compound, functional, "shortest Si-Ti distance (adsorbate Si, surface Ti) [Å]", "shortest Cl-Ti distance (adsorbate Cl, surface Ti) [Å]", "shortest I-Ti distance (adsorbate I, surface Ti) [Å]", longest chlorine-silicon bond length in the adsorbate [Å], Si–I bond length in the adsorbate [Å]
SiCl2I adsorbed on Si/Ti-terminated C54-TiSi2(131) (axes a < b < c), rev-vdW-DF2, 2.53, 2.40, 2.82, 2.38, 2.79